* AlH(OSiH3)⁻ + H dissociation channel of electron attachment to an isolated AlH2(OSiH3) molecule: B2GP-PLYP-D3(BJ)//ωB97X-D3(BJ) (remark: not checked against measurements) minimum energy thermochemically required for the reaction at 0 K 2.30 eV
* gas-phase dissociative ionization e⁻ + MgCl(OiPr) → MgCl + OiPr⁺ (rearranged) + 2 e⁻: CCSD(T)//ωB97X-D3(BJ) (remark: not checked against measurements) minimum energy thermochemically required for the reaction at 0 K 9.91 eV
* O⁺ fragment ion production via e⁻ + OsO2F2 → OsOF2 + O⁺ + 2e⁻ in the gas phase: B2GP-PLYP-D3(BJ)//ωB97X-D3(BJ) (remark: not checked against measurements) minimum energy thermochemically required for the reaction at 0 K 18.54 eV
* gas-phase ion-pair formation e⁻ + SnMeBr → SnMe⁺ + Br⁻ + e⁻: CCSD(T)//ωB97X-D3(BJ) (remark: not checked against measurements) minimum energy thermochemically required for the reaction at 0 K 6.93 eV
* gas-phase dissociative electron attachment e⁻ + PH2Me → PHMe + H⁻: r²SCAN-D4//ωB97X-D3(BJ) (remark: not checked against measurements) minimum energy thermochemically required for the reaction at 0 K 2.60 eV
* the gas-phase dissociative electron attachment e⁻ + Mo(CO)3(NH3) → Mo(CO)2(NH3)⁻ + CO: ωB97M-V//ωB97X-D3(BJ) (remark: not checked against measurements) minimum energy thermochemically required for the reaction at 0 K 1.83 eV
* the gas-phase ion-pair formation e⁻ + SiF2(OMe) → SiF2⁻ + OCH3⁺ (rearranged) + e⁻: PBE0-D3(BJ)//ωB97X-D3(BJ) (remark: not checked against measurements) minimum energy thermochemically required for the reaction at 0 K 9.74 eV
* gas-phase dissociative electron attachment e⁻ + SnMe3(OiPr) → SnMe3⁻ + OiPr: PBE0-D3(BJ)//ωB97X-D3(BJ) (remark: not checked against measurements) minimum energy thermochemically required for the reaction at 0 K 1.92 eV
* Ir(OH)⁻ + O dissociation channel of electron attachment to an isolated IrO(OH) molecule: CCSD(T)//ωB97X-D3(BJ) (remark: not checked against measurements; some of this molecule's thresholds have a large triples correction; a ground state's spin is unsure) minimum energy thermochemically required for the reaction at 0 K 4.68 eV
* the gas-phase ion-pair formation e⁻ + AsMe2(SMe) → AsMe2⁺ + SMe⁻ + e⁻: ωB97M-V//ωB97X-D3(BJ) (remark: not checked against measurements) minimum energy thermochemically required for the reaction at 0 K 8.55 eV
* CH2Br⁻ + F dissociation channel of electron attachment to an isolated CH2FBr molecule: B2GP-PLYP-D3(BJ)//ωB97X-D3(BJ) (remark: not checked against measurements) minimum energy thermochemically required for the reaction at 0 K 3.79 eV
* gas-phase dissociative ionization e⁻ + CH3CO → CMe⁺ + O + 2 e⁻, parent molecule: acetyl radical: r²SCAN-D4//ωB97X-D3(BJ) (remark: not checked against measurements) minimum energy thermochemically required for the reaction at 0 K 16.57 eV